DFT results

We ran r2SCAN on the (100) surface of ZnVSF5 (space group P-1) (ending in F over S) and found that its E_vac − E_F is 5.8 eV. When the La₃Pt₂Si₂N₃ (101) surface (space group I4/mmm) (La-terminated, with N and La beneath) is calculated with r2SCAN, the E_vac − E_F is 2.6 eV. When a hafnium vacancy adjacent to a fluorine-on-oxygen substitution in ordered Hf₀.₅Zr₀.₅O₂ (space group Pc) (an ordered alloy) is calculated with HSE06 (remark: the host may rearrange around F_O–v_Hf(0); F_O–v_Hf can rearrange into a lower defect; v_Hf(0) can rearrange into a lower defect; the host may rearrange around v_Hf(0); v_Hf can rearrange into a lower defect), the pair binding energy (neutral defects, energy cost of separating the pair) is 4.63 eV. When an aluminum-on-magnesium substitution in beta-Mg₂V₂O₇ (site 2i at 0.01 0.29 0.08) is calculated with r2SCAN with HSE06 band edges (remark: further charges may be stable), the 300 K emission peak width (FWHM) for capture of a VBM hole by the 0 charge state is 0.69 eV. When interstitial sulfur in spinel MgIn₂S₄ is calculated with HSE06 (remark: further charges may be stable), the ε(2+/4+) − E_v is 0.48 eV, the E_c − ε(2+/4+) is 2.27 eV, the ε(1+/2+) − E_v is 0.76 eV, the E_c − ε(1+/2+) is 1.99 eV, the ε(0/1+) − E_v is 0.89 eV and the E_c − ε(0/1+) is 1.86 eV. We ran r2SCAN on a self-trapped hole in wurtzite-stannite Cu₂HgSiS₄ (remark: no self-trapped carrier was found) and found that its polaron self-trapping energy is 0.00 eV. We ran HSE06 on a sodium-on-magnesium substitution adjacent to a nitrogen-on-oxygen substitution in rock-salt MgO and found that its pair binding energy (Fermi energy at mid-gap, energy cost of separating the pair) is -0.68 eV, its pair binding energy (Fermi energy at the conduction band edge, energy cost of separating the pair) is -0.92 eV and its pair binding energy (neutral defects, energy cost of separating the pair) is 1.48 eV. We ran r2SCAN+rVV10 with HSE06 band edges on a terbium-on-tungsten substitution in WOBr₄ (space group I4) (in equilibrium with the phases into which the crystal would decompose) (remark: further charges may be stable) and found that its energy of defect formation with the Fermi level at the gap centre is 4.32 eV. When As on Si's site next to Mg on Si's site in α-quartz SiO2 (space group P3221) is calculated with HSE06, the pair binding energy (Fermi energy at mid-gap, energy cost of separating the pair) is 2.66 eV. We ran HSE06 on the CaGa₂As₂O₇ (0001) surface (space group R32) (terminated by a half layer of Ca, with 3 O beneath, from the bulk band edges) and found that its conduction band minimum below the vacuum level is 0.2 eV. When the half-Heusler TiPtGe (111) surface (space group F4̄3m) (Ti-terminated, with Pt beneath, from the bulk band edges) is calculated with r2SCAN, the conduction band minimum below the vacuum level is 2.8 eV. We ran r2SCAN on Cu₂InAlS₄ (space group I4̄2m) and found that its Al–S nearest-neighbor distance is 2.27 angstrom, its Cu–S nearest-neighbor distance is 2.31 angstrom and its In–S nearest-neighbor distance is 2.49 angstrom. When Ba4Mn3O10 (space group Cmce) is calculated with r2SCAN+U, the formation energy from the elements is -2.6 eV/atom. When O on Se's site in rock-salt PbSe (space group Fm-3m) (in the growth that favours it most) is calculated with r2SCAN+rVV10 with HSE06 band edges, the ΔE_f(q = 0) with the Fermi energy at the VBM is 0.75 eV. When Li on Ca's site in CaGe(BO3)2 (space group R-3) is calculated with r2SCAN with HSE06 band edges (remark: further charges may be stable), the 0–0 transition energy for electron capture starting from charge state 0 is 5.04 eV, the lattice relaxation energy for electron capture by the 0 charge state is 1.45 eV, the mean phonon energy of the q → q − 1 electron-capture transition with q = 0 is 89 meV, the HR factor S, lower limit (e⁻ capture, charge state 0) is 16.2, the classical activation energy for non-radiative electron capture by a centre of charge 0 is 2.22 eV and the emission peak energy for radiative electron capture in charge state 0 is 3.59 eV. We ran r2SCAN on the MnU₂N₃ (011) surface (space group Immm) (terminated by a half layer of Mn, with N beneath) and found that its specific surface energy is 1.8 J m-2.